Computed values

formula & symmetry & functional & remark & magnetic moment [μB/atom] \\
\hline
Zr16Mn3CoCa12O48 & P1, triclinic & r2SCAN & the magnetic order is undecided & 0.10 \\
WPrN3 & Pnma, orthorhombic & r2SCAN & 4f moments left out & 0.00 \\
Co2BaF6 & Fm-3m, cubic & HSE06 & - & 0.00 \\
Hf4N3 & R3m, rhombohedral & r2SCAN & - & 0.10 \\
Mg3KAsTe2 & P6_3/mmc, hexagonal & r2SCAN & - & 0.00 \\
Ag3F & P6_3/mcm, hexagonal & r²SCAN+D3 & - & 0.00 \\
Ti7In2B12 & R-3m & r2SCAN & - & 0.00 \\
TaHfBaRbO6 & Cmcm, orthorhombic & r2SCAN & - & 0.00 \\
ordered CsSr0.5Ca0.5I3 & P2_1/c, monoclinic & r2SCAN & - & 0.00 \\
ThAl2SrO6 & I4/mmm, tetragonal & r2SCAN & - & 0.00 \\
NiMnGe & P-62m, hexagonal & r2SCAN & - & 1.17 \\
ZnPbK2O4 & P2/c, monoclinic & r2SCAN & - & 0.00 \\
Zn3La3As3N2 & P2_1/m, monoclinic & r²SCAN+rVV10 & - & 0.00 \\
CdCaRb2F6 & I4/m, tetragonal & r2SCAN & - & 0.00 \\
Ti3Mn2O8 & P4_332, cubic & HSE06 & - & 0.00 \\
Zr6GeN2Te & Pmmn & r2SCAN & - & 0.00 \\
GaTiAsO6 & P321 & HSE06 & - & 0.00 \\
Pb2CaS3 & C2/m, monoclinic & r²SCAN+rVV10 & - & 0.00 \\
aluminum arsenate & I4_1md, tetragonal & r2SCAN & - & 0.00 \\
BaLaAg10 & Pmmm & r2SCAN & - & 0.00 \\
Sr8Ca7AgO16 & C2/m & r²SCAN0 & - & 0.03 \\
ordered Sn0.875Ge1.125O3 & R3, rhombohedral & r2SCAN & - & 0.00 \\
Ta2Sn2O7 & P1, triclinic & r²SCAN+rVV10 & - & 0.00 \\
Ir2Co & P-6m2, hexagonal & r2SCAN & - & 0.00 \\
Ca24IrSb7B8O24 & P-3m1, trigonal & r²SCANh & - & 0.00 \\
Ti16EuGe15O48 & R3, rhombohedral & r²SCAN+U+rVV10 & the magnetic order is undecided & 0.09 \\
PdNd2O4 & Cmce, orthorhombic & r2SCAN & 4f moments left out & 0.00 \\
PdTe4 & Pmna, orthorhombic & r²SCAN+rVV10 & - & 0.00 \\
PtBi2O4 & P-1, triclinic & r²SCAN+D4 & - & 0.00 \\
InAs & Pnnm & r²SCAN+rVV10 & - & 0.00 \\
Zr10Ir3Bi3O2 & P-62m & PBEsol & - & 0.00 \\
Ga2Ti4C3 & R-3m, rhombohedral & r2SCAN & - & 0.00 \\